Computed values

Compound  Space group  System  Functional  Result
BaNb2O6  C2/m  -  hybrid DFT (HSE06)  shortest distance between two atoms 1.797 Å
Mg5In  R32  -  r2SCAN-L  density of states within about 0.2 eV of the Fermi level 0.435 states/eV per atom
Hf2TiAl3  P63/mmc  (10-10) surface, 9.2 Å thick  hybrid DFT (HSE06)  calculated band gap 0.00 eV
RbKMgCl4  I4mm  -  hybrid DFT (HSE06)  lattice constant a 5.000 Å; lattice constant c 15.99 Å